La3Mg7Ag2 in R-3m, no. 166 by r2SCAN meta-GGA => formation energy -0.17 eV per atom
Nb2Ru2SbAs in Pm, no. 6 by r2SCAN shifted to the HSE06 gap => refractive index at long wavelengths 4.25, electronic permittivity 18.1, refractive index at 589 nm 5.64, birefringence at long wavelengths 0.005, birefringence at 589 nm 0.044, onset of direct absorption at 1 per μm 2.04 eV
RhPdZnIn in Pmmm by r2SCAN meta-GGA => field gradient Vzz (Rh) 2.64 ×10²¹ V/m², field gradient's asymmetry (Rh) 0.65, field gradient Vzz (Pd) 7.08 ×10²¹ V/m², field gradient's asymmetry (Pd) 0.32, quadrupole coupling size (Pd) 113 MHz, highest NQR line (Pd) 33.3 MHz
orthorhombic aluminium tungstate by r2SCAN meta-GGA => electrons per atom (filled shells, Al 3p) 0.6, band centre from the valence band top (filled shells, Al 3p) -4.46 eV, electrons per atom (filled shells, W 5d) 3.2, band centre from the valence band top (filled shells, W 5d) -3.77 eV, electrons per atom (filled shells, O 2p) 4.9, band centre from the valence band top (filled shells, O 2p) -2.28 eV
ZnSb2O6 in P42/mnm by r2SCAN meta-GGA => formation energy -1.60 eV per atom
RbPaOSe2 in P2_1/m, no. 11 by r2SCAN+rVV10 => volume 29.4 Å³ per atom
ZrIr6Al5 in Cmmm, no. 65 by r2SCAN meta-GGA => nearest neighbours (Ir–Al) 2.58 Å, nearest neighbours (Zr–Ir) 2.72 Å
Ba2YF7 in P2_1/c, no. 14 by r2SCAN meta-GGA => mean Bader charge (Ba) 1.74 e, mean Bader charge (Y) 2.38 e, mean Bader charge (F) -0.84 e
HfAgAu in I4mm by r2SCAN meta-GGA => states at Fermi level with spin-orbit coupling 0.30 per eV per atom
ScZr2Rh5 in Pbam, no. 55 by r2SCAN meta-GGA => formation energy -0.87 eV per atom
Zr2ZnGa3 in Fmmm by r2SCAN meta-GGA => nearest neighbours (Zn–Ga) 2.42 Å, nearest neighbours (Zr–Ga) 2.95 Å
PtSc6S4 in Cmcm, no. 63 by r2SCAN meta-GGA => absorption of a small sphere in water (400 to 700 nm) 31 μm²/μm³, absorption of a small sphere in water (700 to 1350 nm) 6.8 μm²/μm³
MoCrGaC in P-6m2, no. 187 by r2SCAN meta-GGA => formation energy -0.13 eV per atom
MgAu3Zn2 in P4/mmm, no. 123 by r2SCAN meta-GGA => colour CIELAB (L*) 90, colour CIELAB (a*) -2, colour CIELAB (b*) -5, colour CIELAB (C*) 5
LiAgTc2O8 in P-3m1, no. 164 by r2SCAN meta-GGA => electron density of states mass 11 m_e, effective density of conduction states at 300 K 9.1e+20 per cm³, distance to the next conduction band 0.03 eV, hole mass 11 m_e, hole density of states mass 19 m_e, effective density of valence states at 300 K 2.1e+21 per cm³
Sc2Ag3Sn3 in Pmmm, no. 47 by r2SCAN meta-GGA => resistivity times mean free path along worst axis 23.8 ×10⁻¹⁶ Ω m²
TiRhPtAu in I-4m2, no. 119 by r2SCAN meta-GGA => shear modulus 75.4 GPa, Young's modulus 203 GPa, Poisson ratio 0.35, density 14.8 g/cm³, hydrostatic bulk modulus 222 GPa, universal anisotropy index 2.4
Sr2PtAuN in P4/mmm by r2SCAN meta-GGA => nearest neighbours (Pt–N) 1.92 Å, nearest neighbours (Sr–N) 2.69 Å, nearest neighbours (Sr–Au) 3.31 Å
MgGa2Al2 in C2/c, no. 15 by r2SCAN meta-GGA => nearest neighbours (Ga–Al) 2.72 Å, nearest neighbours (Mg–Ga) 2.84 Å
Ba3Sr3Ca8 in C2/m, no. 12 by r2SCAN meta-GGA => elastic constant (C44) 11.9 GPa, elastic constant (C55) 12.4 GPa, elastic constant (C66) 13.5 GPa, elastic constant (C15) -3.9 GPa, elastic constant (C25) 0.3 GPa, elastic constant (C35) 4.8 GPa
Y2ScCu6 in P6/mmm, no. 191 by r2SCAN meta-GGA => permittivity at 633 nm (ε1) -13, permittivity at 633 nm (ε2) 8.2
Zr3PdC in Cmcm, no. 63 by r2SCAN meta-GGA => colour CIELAB (L*) 78, colour CIELAB (a*) -1, colour CIELAB (b*) 13, colour CIELAB (C*) 13
NiFeSe4 in C2/m, no. 12 by r2SCAN+rVV10 => magnetic moment 0.00 μB per atom
W3Pt2N in P4_132, no. 213 by r2SCAN meta-GGA => formation energy -0.28 eV per atom